Calculated properties

| crystal | space group | system | theory | remark | result | experiment |
|---|---|---|---|---|---|---|
| TiCo₆Si₆ | P6/mmm, hexagonal | (101̄1) facet, 7.3 Å film | DFT-r2SCAN | doubtful | work function 4.9 eV | - |
| SnGe₂Si₄ | C2, monoclinic | silicon-site phosphorus (P_Si) (site 2 of 8), 1 in 16 | r2SCAN+rVV10 | - | energy of substitution 0.5 eV | - |
| Cd4Hg3ZnS8 | Pm | neutral S vacancy (site 7 of 8), 32-atom cell, from the pure elements | DFT-r2SCAN | - | ΔEf 3.0 eV | - |
| AuAl | P3̄1m, trigonal | aluminum-site thallium (Tl_Al), 1 in 18 | HSE03 | - | density of electronic states g(E) within roughly 0.4 eV on either side of the Fermi level 0.186 states/eV per atom | - |
| Sc₇BiTe₂Se₂ | P1, triclinic | close pair | DFT-HSE06 | - | density of electronic states g(E) within roughly 0.4 eV on either side of the Fermi level 0.609 states/eV per atom | - |
| SrAcO2I | I4mm | - | DD-r2SCANH | - | calculated width of the largest electronic gap close to EF 5.228 eV; calculated E_gap (HOMO-LUMO) 5.228 eV | - |
| WCr₄Ga | F4̄3m, cubic | chromium-site antimony (Sb_Cr), 1 in 16 | DFT-r2SCAN | - | density of electronic states g(E) within roughly 0.4 eV on either side of the Fermi level 0.612 states/eV per atom | - |
| La3Sb | Pm-3m | - | HISS | - | calculated VBM–CBM gap 0.0 eV | - |
| IrPd5 | P-6m2 | (11-20) surface, 4.1 Å film | DFT-HSE06 | - | work function 4.7 eV | - |
| Ba2CdBi2 | Cmc21 | (100) surface, 10.0 Å film | DFT-HSE06 | - | ionization potential (IP) 3.8 eV | - |
| Y₆Ge₃Se₂Te | C2/m, monoclinic | neutral yttrium monovacancy (V_Y) (next to 3 Ge, 2 Se and 1 Te), 36-atom cell | DFT (LDA) | - | density of electronic states g(E) within roughly 0.4 eV on either side of the Fermi level 0.376 states/eV per atom | - |
| MgZn₂SSe₂ | I4̄m2, tetragonal | (100) facet, 7.9 Å film | DFT (LDA) | - | ionization potential (IP) 6.2 eV | - |
| ordered MoReS₂.₅Te₀.₅Se | Pm, monoclinic | - | r2SCAN+rVV10+SOC | - | density of electronic states g(E) within roughly 0.4 eV on either side of the Fermi level 0.421 states/eV per atom | - |
| TiAl3-type Pd₃In | I4/mmm, tetragonal | indium-site cadmium (Cd_In), 1 in 8 | PET-MAD-S 1.6 (machine-learned potential) | - | energy of substitution 0.7 eV | - |
| CdZn₅O₆ | C2/m, monoclinic | neutral zinc monovacancy (V_Zn) (site 3 of 3), 24-atom cell | DFT (LDA) | doubtful: the moment doesn't fit the electron count, so bands are partly filled on this k-mesh | net spin magnetization integrated over the cell 1.798 Bohr magnetons; largest on-site spin moment 0.148 Bohr magnetons | - |
| benitoite-type BaSi₄O₉ | - | silicon-site iridium (Ir_Si) (4-fold site), 1 in 8 | DFT-HSE06 | - | cell parameter a 6.467 Å; cell length c 9.541 Å; average distance from the dopant site to its 4 nearest neighbors 1.928 Å; change in cell volume per atom 2.391 % | - |
| zinc-blende HgSe | F-43m | Mn substituting for Hg, 1 in 16 | DFT-PBEsol | - | net spin magnetization integrated over the cell 4.926 Bohr magnetons; largest on-site spin moment 4.117 Bohr magnetons | - |
| La₄Ni₃Sb₈ | Fmm2, orthorhombic | neutral antimony monovacancy (V_Sb) (site 2 of 3), 30-atom cell, from the pure elements | AM05 | doubtful: it includes the strain energy of another functional's geometry | ΔEf 1.4 eV | - |
| Y₅CS₅ | P1̄, triclinic | - | DFT-PBEsol | - | density of electronic states g(E) within roughly 0.4 eV on either side of the Fermi level 0.194 states/eV per atom | - |
| iron | Fm3̄m, cubic | substitutional lithium (Li_Fe), 1 in 27 | PBEsol+DMFT | - | maximum PM-phase persistent d-shell moment 0.762 Bohr magnetons; largest instantaneous d-shell magnetic moment 1.963 Bohr magnetons | - |
| W4STe7 | P3m1 | neutral S-on-Te antisite (site 1 of 7), 36-atom cell | HSEsol | - | calculated width of the largest electronic gap close to EF 0.397 eV; calculated E_gap (HOMO-LUMO) 0.397 eV | - |
| altaite (lead telluride) | - | (110) facet, 11.4 Å film | DFT-PBEsol | - | calculated lowest direct bandgap 0.409 eV | bulk PbTe (rocksalt, Fm-3m): smallest direct gap 0.32 eV (300 K, direct) |
| BaMn₃As₃ | P6₃/m, hexagonal | (0001) facet, 6.1 Å film | DFT-r2SCAN | doubtful | surface energy per unit area 0.7 J/m2 | - |
| KScO₂ | P6₃/mmc, hexagonal | (112̄0) facet, 4.8 Å film | DFT-r2SCAN | - | calculated lowest direct bandgap 2.638 eV | - |
| SrMg2PtIn | I4mm | (100) surface, 10.9 Å film | PET-OMAD-S (machine-learned potential) | - | surface energy per unit area 0.8 J/m2 | - |
| Cu₂BiInSe₄ | I4̄2m, tetragonal | neutral copper on the indium site (Cu_In), 32-atom cell | DFT-r2SCAN | - | average nearest-neighbor outward relaxation at the defect site -0.190 Å; maximum host-atom displacement 0.192 Å | - |
| cobalt sulfate | Pnma, orthorhombic | neutral oxygen monovacancy (V_O) (1-fold site), 48-atom cell | DFT-HSE06 | not the ground state | calculated width of the largest electronic gap close to EF 4.076 eV; calculated E_gap (HOMO-LUMO) 4.076 eV; net spin magnetization integrated over the cell 24 Bohr magnetons; largest on-site spin moment 2.699 Bohr magnetons | - |
| KHfO3 | C2/m | - | MACE-MPA-0+D3(BJ) (machine-learned potential) | - | enthalpy of formation -2.8 eV/atom | - |
| LuAlNb₂O₈ | P1, triclinic | - | DFT-HSE06 | - | cell parameter a 3.856 Å; lattice parameter b 6.644 Å; cell length c 6.788 Å | - |
| VPt₁₄Ni | P4/mmm, tetragonal | - | r2SCAN+rVV10 | - | density of electronic states g(E) within roughly 0.4 eV on either side of the Fermi level 1.161 states/eV per atom; spin polarization ratio near the Fermi energy -1.13 %; largest on-site spin moment 1.111 Bohr magnetons | - |
| SnTeS₄ | P2/m, monoclinic | two-dimensional crystal, 1 layer | PBEsol+D3(BJ) | - | EA 5.2 eV | - |
| CrRu₂ | Pnma, orthorhombic | (010) facet, 8.0 Å film | DFT-PBEsol | - | surface energy per unit area 3.1 J/m2 | - |